crystal; symmetry; case; functional; remark; result
Cs2AgRhCl6; P-3m1; -; vdW-DF3-opt2; -; B0 15 GPa
rhombohedral Ba2LaRuO6; #148; -1% uniaxial strain along [0001]; PET-OMat-S+D3(BJ) (machine-learned potential); not the ground state; lowest zone-center optical phonon frequency (negative if imaginary) 57.85 cm^-1
trigonal BaLuPd2P2; #164; on the lattice of BaLaPd2P2; revTPSS; -; density of states N(E) averaged over approximately EF ± 0.2 eV 0.233 states/eV per atom
CdSe; Fm-3m; +1% biaxial strain in the (001) plane; GGA-PBEsol; -; "ab-plane ρ × λ 53.17 10⁻¹⁶ Ω m²; c-axis resistivity–mean free path product 32.79 10⁻¹⁶ Ω m²; strain-induced change in total energy 1.749 meV/atom; half-trace of the in-plane stress tensor (compression negative) 1.266 GPa"
monoclinic Na2LaBiS4; #10; -; r²SCAN; -; mean atomic volume 24.7 Å^3/atom
monoclinic PBiO5; #15; -; PET-OMat-S (machine-learned potential); -; "Hill shear modulus 34.21 GPa; Hill-averaged Young's modulus 85.71 GPa; Poisson's ratio (Voigt–Reuss–Hill average) 0.253; polycrystalline P-wave velocity 4.445 km/s; transverse wave speed cT in a polycrystalline solid 2.557 km/s; Debye temperature from elastic wave velocities 346.7 K"
CuInSSe; I212121; -0.75% uniaxial strain along [001]; r²SCAN; -; lowest zone-center optical phonon frequency (negative if imaginary) 61.54 cm^-1
tetragonal TaV2Mo5; #139; -; r²SCAN; -; density of states N(E) averaged over approximately EF ± 0.2 eV 0.508 states/eV per atom
orthorhombic ordered Ta1.5Nb2.5Pt; #38; -; LDA; -; density of states N(E) averaged over approximately EF ± 0.4 eV 1.043 states/eV per atom
SrB2ZrS3O3; P1; -; r2SCAN+rVV10; -; average electron effective mass 1.92 mₑ
triclinic ordered YClI1.5Br0.5; #1; -; r2SCAN+D3(BJ); -; "direction-averaged hole mass mh (harmonic mean) 1.237 mₑ; highest Γ-point phonon frequency of the simulation cell 257.9 cm^-1; energy of mixing ΔE_mix (reference states: YClBr2 and YClI2, both in space group C2/m) 1.708 meV/atom"
Sc2InGaN4; Cmmm; +2.4% biaxial strain in the (100) plane; Hartree-Fock; -; calculated Eg (direct) 8.418 eV
orthorhombic Y2HfIn2; #71; -; SevenNet-l3i5 (machine-learned potential); doubtful: it relaxed to a cell whose proportions differ from the given one's by over 8%; B0 67 GPa
monoclinic GdYO2F2; #12; -; GGA-PBEsol; doubtful; direction-averaged hole mass mh (harmonic mean) 3.744 mₑ
tetragonal RuCu; #99; -; GGA-PBEsol; -; "density of states N(E) averaged over approximately EF ± 0.2 eV 0.937 states/eV per atom; Hill shear modulus 94.75 GPa; Hill-averaged Young's modulus 249.9 GPa; elastic tensor component C11 368.9 GPa; elastic tensor component C12 146.2 GPa; elastic tensor component C13 201.3 GPa"
tetragonal TiRuCuSn; #119; -; GGA-PBEsol; without LO-TO splitting; maximum zone-center phonon frequency (no LO-TO splitting) 245 cm^-1